First-principles data

Compound; Space group; Case; Theory; Remark; Result
half-Heusler TiPtGe; F-43m; Re substituting for Ge, 1 in 8; DFT (PBEsol); -; "net magnetic moment of the simulation cell (spin only) 1 μ_B; maximum local spin moment 0.344 μ_B"
CrZr2HfN4; I-4m2; neutral Hf monovacancy, supercell size: 32 atoms; HSE03; doubtful; net magnetic moment of the simulation cell (spin only) 13.39 μ_B
ordered Cd0.625Zn0.375S0.875Se0.125; P3m1; neutral Cd monovacancy (site 3 of 5), supercell size: 48 atoms; DFT-LDA; doubtful; "net magnetic moment of the simulation cell (spin only) 0.348 μ_B; maximum local spin moment 0.083 μ_B"
RbSbO2; C2/c; neutral Cu interstitial defect, supercell size: 32 atoms; r2SCAN meta-GGA; -; "net magnetic moment of the simulation cell (spin only) 1 μ_B; maximum local spin moment 0.057 μ_B"
orthorhombic perovskite ZnGeO3; -; Pd substituting for Zn, 1 in every 8 substituted; r2SCAN meta-GGA; -; "net magnetic moment of the simulation cell (spin only) 2 μ_B; maximum local spin moment 1.309 μ_B"
delafossite ScCuO2; R-3m; Ta substituting for Cu, 1 in 7; r2SCAN meta-GGA; -; net magnetic moment of the simulation cell (spin only) 2 μ_B
Mg2HfTi3O10; Cm; neutral Ti vacancy (site 3 of 3), 48-atom cell; DFT (PBEsol); -; "net magnetic moment of the simulation cell (spin only) 0.000 μ_B; maximum local spin moment 0.553 μ_B"
Ga4In3P4As3; R3m; neutral Ga monovacancy (next to 4 As), supercell size: 42 atoms; r2SCAN meta-GGA; doubtful: the moment doesn't fit the electron count, so bands are partly filled on this k-mesh; "net magnetic moment of the simulation cell (spin only) 0.556 μ_B; maximum local spin moment 0.052 μ_B"
CrF5; Pbcm; O substituting for F (site 3 of 4), 1 in 20; rVV10; -; "net magnetic moment of the simulation cell (spin only) 3 μ_B; maximum local spin moment 0.815 μ_B"
Rb2ReFCl5; I4mm; Br substituting for Cl (site 1 of 2), 1 in 20; DFT (PBEsol); -; "net magnetic moment of the simulation cell (spin only) 12 μ_B; maximum local spin moment 1.522 μ_B"
Ca2Al2Se5; P-3m1; neutral Se vacancy (6-fold site), 36-atom cell; r2SCAN+D3(BJ); doubtful; "net magnetic moment of the simulation cell (spin only) 0.222 μ_B; maximum local spin moment 0.005 μ_B"
rocksalt ZnO; Fm-3m; Nb substituting for Zn, 1 in every 16 substituted; SCAN; doubtful: the moment doesn't fit the electron count, so bands are partly filled on this k-mesh; "net magnetic moment of the simulation cell (spin only) 2.132 μ_B; maximum local spin moment 1.681 μ_B"